1. monoclinic hafnium(IV) oxide, H_i-In_Hf complex, lowest-energy configuration for each charge state: HSEsol (remark: the supercell may bias an open shell's anisotropy; not checked against measurements) change in formation energy per unit tensile biaxial strain in the (001) plane for charge state +1 with the Fermi level at the valence band maximum -88 meV/%, slope of defect formation energy vs. tensile strain, uniaxial stress along [100], charge +1, Fermi level at the valence band edge -9 meV/%